RPBE//rev-vdW-DF2 run on HCHO(a) → HCO(a) + H(a) on RhAl(110)-Al/Rh finished: E_TS − E_IS, with the adsorbed reactant as initial state = 0.41 eV, E_TS relative to the gas-phase reactant = -0.06 eV
r2SCAN+rVV10//rev-vdW-DF2 run on decomposition of COOH* into CO2* and H* over Ni/Si-terminated NiSi(010) (lattice constants ordered b < a < c) (remark: the same calculation in rev-vdW-DF2 missed its lab check) finished: E_TS − E_IS, with the adsorbed reactant as initial state = 0.55 eV
optB88-vdW//rev-vdW-DF2 run on the reaction CH2NC* → CHNC* + H* on Co/Si-terminated CoSi(100) (remark: the same calculation in rev-vdW-DF2 missed its lab check) finished: E_TS − E_IS, with the adsorbed reactant as initial state = 0.52 eV
r2SCAN+rVV10//rev-vdW-DF2 run on the reaction Ru(cyclo[CH2CHCHCHCHCH])* → Ru* + cyclo[CH2CHCHCHCHCH]* on Ru(10-11) (remark: the same calculation in rev-vdW-DF2 missed its lab check; the barrier may be too low, as DFT didn't follow the whole path) finished: E_TS − E_IS, with the adsorbed reactant as initial state = 0.68 eV
r2SCAN+rVV10//rev-vdW-DF2 run on the reaction CH3O* → HCHO* + H* on Si-terminated C54-TiSi2(111) (remark: the same calculation in rev-vdW-DF2 missed its lab check) finished: E_TS − E_IS, with the adsorbed reactant as initial state = 1.42 eV
rev-vdW-DF2 run on carbon-depositing step CCCHCHCC* → CCHCHCC* + C* on the (321) face of molybdenum (remark: this method missed its lab check) finished: E_TS − E_IS, with the adsorbed reactant as initial state = 0.91 eV
rev-vdW-DF2 run on dissociation of adsorbed W(CO)6 into adsorbed W(CO)5 and CO on the Si-terminated (112) surface of tetragonal WSi2 (remark: this method missed its lab check; the barrier may be far too high, as the path may not begin at the reactant's lowest pose) finished: E_TS − E_IS, with the adsorbed reactant as initial state = 0.28 eV, E_TS relative to the gas-phase reactant = -0.47 eV
rev-vdW-DF2 run on reaction Al(CH3)3* → Al(CH3)2* + CH3* on Al/Ni-terminated NiAl(110) precovered with 7.5 CH3 per nm², 0.94 nm² cell (remark: this method missed its lab check on clean surfaces' barriers; the barrier may be too high, as the path starts above the reactants' lowest state; the saddle has no imaginary mode on a rigid slab) finished: E_TS − E_IS, with the adsorbed reactant as initial state = 1.14 eV, E_TS relative to the gas-phase reactant = 0.55 eV
optB88-vdW//rev-vdW-DF2 run on decomposition of adsorbed cyclic CH(SiI3)CHCHCHCH to adsorbed cyclopentadienyl and adsorbed SiI3 on the silicon-terminated (011) surface of RhSi in the MnP structure (axes ordered b < a < c) (remark: the same calculation in rev-vdW-DF2 missed its lab check; a reactant or product has no intact minimum) finished: E_TS − E_IS, with the adsorbed reactant as initial state = 1.03 eV, E_TS relative to the gas-phase reactant = -0.94 eV
rev-vdW-DF2 run on the reaction CH3CHCH2* → CH3CHCH* + H* on Mo/Si-terminated tetragonal MoSi2(110) (remark: this method missed its lab check) finished: E_TS − E_IS, with the adsorbed reactant as initial state = 0.58 eV, E_TS relative to the gas-phase reactant = -0.65 eV
RPBE//rev-vdW-DF2 run on the reaction NH2N* → NH2* + N* on Ir(111) finished: E_TS − E_IS, with the adsorbed reactant as initial state = 0.66 eV
optB88-vdW//rev-vdW-DF2 run on surface decomposition of CH3CCH* to CH2CCH* + H* on the Si termination of TaSi2(10-12) (remark: the same calculation in rev-vdW-DF2 missed its lab check) finished: E_TS − E_IS, with the adsorbed reactant as initial state = 0.74 eV, E_TS relative to the gas-phase reactant = -1.72 eV